| crystal | space group | system | functional | remark | result |
|---|---|---|---|---|---|
| Ti adatom overlayer on Si-terminated TiSi2(111) (C54 phase) | - | simulation cell of 1.36 nm² in the surface plane | rev-vdW-DF2 | not checked against measurements | average formation energy per adsorbate at a coverage of 0.7 nm⁻², relative to bulk Ti -0.23 eV; average formation energy per adsorbate at a coverage of 2.9 nm⁻², relative to bulk Ti -0.21 eV; average formation energy per adsorbate at a coverage of 17.6 nm⁻², relative to bulk Ti -0.03 eV |
| hydroxylated anatase TiO2(001), with 4.7 terminal OH per nm² | - | reaction O-H* + MoO2Cl2 → O-MoO2Cl* + HCl (first ligand exchange), 1.28 nm² cell | r²SCAN+rVV10 | this method missed its lab check on barriers | energy of the transition state above the separated reactants -0.41 eV; activation energy of the reverse reaction starting from the adsorbed products 0.21 eV |
| reaction CHCHCHCHCCHC* + O* → CHCCHCHCCHC* + OH* on the Ru(10-11) surface | - | - | rev-vdW-DF2 | - | length of the breaking C-H bond in the transition state 1.48 Å; length of the forming H-O bond in the transition state 1.22 Å; TS imaginary mode frequency with a frozen slab (absolute value) 1568 cm^-1; net QTAIM charge on the adsorbate in the transition state -2.02 e; ZPE correction to the forward barrier -0.16 eV |
| GaEt3 adsorbed on bare InP(110) | - | molecularly adsorbed at 0.68 per nm² | r²SCAN+rVV10 | - | shortest bond from adsorbate Ga to surface P 2.50 Å; largest Δd(Ga-C) on adsorption 0.068 Å |
| a-InGaZnO4 obtained at a quenching rate of 270 K ps⁻¹ | - | O atom (bonded to 1 In, 2 Ga and 1 Zn; 2.96 Å from the defect) at interstitial H (charge -1; as H on metal; nearest metals Zn at 1.7 Å, In at 2.0 Å, Zn at 2.1 Å, Ga at 2.7 Å and Ga at 3.4 Å) | LAK on r²SCAN geometries | such values missed their lab check; a learned potential made the glass; usually not the lowest form at this charge | C_Q(¹⁷O) -3.10 MHz |
| gaseous TiF(NH2) | - | name: amidofluorotitanium | PBE0-D3(BJ)//ωB97X-D3(BJ) | not checked against measurements | first vertical ionization energy 7.21 eV; AIE 7.01 eV; vertical EA 0.51 eV; adiabatic electron affinity 0.55 eV; vertical electron detachment energy of the anion 0.58 eV |
| amorphous SiO2 with 4.1 OH per nm² | - | C atom (in C4H11O2Si; bonded to 2 H, C and Si) of the adsorbed product of the step O-Si(nPr)(OMe)2* + H2O → O-Si(nPr)(OH)(OMe)* + MeOH (earlier: Si(nPr)(OMe)3 binds at O-H and loses OMe as MeOH), coverage 0.69 per nm² | r²SCAN ΔSCF on r²SCAN+rVV10 geometries | not checked against measurements; one small patch, and a learned potential made the glass; the surface is metastable, as it has a lower form; the product may have lower forms | core-level C 1s binding-energy shift (relative to C bonded to 2 H, C and Si in gaseous Si(nPr)(OMe)3) -0.15 eV; initial-state part of the C 1s shift (relative to C bonded to 2 H, C and Si in gaseous Si(nPr)(OMe)3) 0.38 eV; final-state (screening) part of the C 1s shift (relative to C bonded to 2 H, C and Si in gaseous Si(nPr)(OMe)3) -0.53 eV |
| a-HfO2 with an OH site density of 6.7 sites/nm² | - | reaction O-H* + Hf(OtBu)4 → O-Hf(OtBu)3* + tBuOH (Hf(OtBu)4 = tetrakis(tert-butoxo)hafnium) at a full inhibitor layer of aniline (bound by aniline + OH* → C6H6N* + H2O; 4.2 per nm²), less one molecule per cell,, A = 1.19 nm², P = 10 Pa | transition-state theory on rev-vdW-DF2//r²SCAN+rVV10 | not checked against measurements; a surface atom is drawn up, over an unknown barrier; an unconfirmed saddle; crowded by its periodic images; one patch of a glass that a learned potential made; with estimated vibrations | Arrhenius activation energy for reaction from the adsorbed state (250 °C) 1.44 eV; common logarithm of the forward reaction rate coefficient (per second, from the adsorbed state) at 250 °C -3.0 |
| formation of adsorbed cyclopentadiene and H* from cyclo[CH2CH2CHCHCH]* on Cu(111) | - | - | r²SCAN+rVV10//rev-vdW-DF2 | not checked against measurements | reaction energy at infinite separation of the adsorbed species -0.02 eV |
| reaction Al(N(CH3)2)2(dmap)* → Al(N(CH3)2)(dmap)* + N(CH3)2* on Al/Ni-terminated NiAl(110) | - | dmap: 1-dimethylamino-2-propoxide | optB88-vdW//rev-vdW-DF2 | the same calculation in rev-vdW-DF2 missed its lab check | energy barrier for the surface reaction from the adsorbed initial state 0.52 eV; transition-state energy relative to the gas-phase reactant -2.15 eV |
| reaction Rh(cod)(Cp)* + O* → Rh(cyclo[CH2CH2CHCHCH2CHCHCH])(Cp)* + OH* on Rh(111) precovered with 7.6 O per nm² | - | 1.57 nm² cell, cod: 1,5-cyclooctadiene | rev-vdW-DF2 | this method missed its lab check on clean surfaces' barriers; the layer rearranges into a higher form than its reference, and a lower one may exist; the search may have missed a lower arrangement of the layer; the clean surface's cell may differ in width; it binds differently on the clean surface | difference in gas-referenced transition-state energy between the covered and clean surfaces (covered − clean) 0.55 eV |
| LaAg3Al2 | P6/mmm | r2SCAN structure | PBEsol | - | product of bulk resistivity and electron mean free path for current along a, with constant mean free path 16.8 ×10⁻¹⁶ Ω m²; c-axis ρ₀λ figure of merit in the constant-mean-free-path approximation 11.1 ×10⁻¹⁶ Ω m²; ρ×λ figure of merit (constant mean free path, from the isotropic average of the conductivity tensor) 14.4 ×10⁻¹⁶ Ω m² |